Computed values

Calculations on AgCuF6 (P312) (+2.4% shear strain between [11-20] and [1-100]) with DFT (PBEsol) yield a magnetic moment of 0.00 μB/atom.
With r2SCAN meta-GGA, we obtain for BaCrNiAs2 (I-4m2) (under 16 GPa) a magnetic moment of 0.40 μB/atom.
With AM05, we obtain for Cu2Sb-type MnAlGe (P4/nmm) (+2% uniaxial strain along [001], other dimensions held) a magnetic moment of 0.73 μB/atom. Experimentally, unstrained MnAlGe (Cu2Sb type, P4/nmm) has a saturation moment per atom of 0.567 μB (spontaneous moment).
Calculations on Ba2MnO3 (Immm) with r2SCAN meta-GGA yield a magnetic moment of 0.57 μB/atom.